Calculated properties

Ca₂CdNSb (space group #123) was studied in HSE12, where its B_0 equals 68 GPa.
diindium pentatelluride (In₂Te₅) (space group #87) was studied in r2SCAN, where its Debye temperature (elastic) equals 156.0 K.
Within LDA, InGa₂PSb₂ (space group #156) (at 4 GPa) is found to have an average DOS within approximately ±0.2 eV of the Fermi level of 0.088 states/eV per atom.
Mg2Si (space group Fm-3m) (+1.5% shear strain between [001] and [110]) was studied in r2SCAN, where its calculated band gap equals 0.39 eV. In the lab, unstrained Mg2Si (Fm-3m) shows a band gap of 0.78 eV (0 K).
Within PET-OMat-S (machine-learned potential), Al₂In (space group #12) is found to have a B_0 of 47 GPa.
BeZn2PbTe4 (space group P-42m) was studied in HSE06, where its calculated band gap equals 0.52 eV.
Within PET-OMAD-S (machine-learned potential), GaAl₂BSb₄ (space group #38) is found to have a lowest q = 0 optical phonon frequency ν_opt (minus sign if imaginary) of 36.01 1/cm, an average κ_L at 300 K of 17.41 W/m·K and a κ_l,avg (300 K, no isotope scattering) of 17.79 W/m·K.
HfIn₂Ga (space group #119) (on the lattice of HfIn2Al) was studied in r2SCAN+SOC, where its calculated band gap equals 0.00 eV.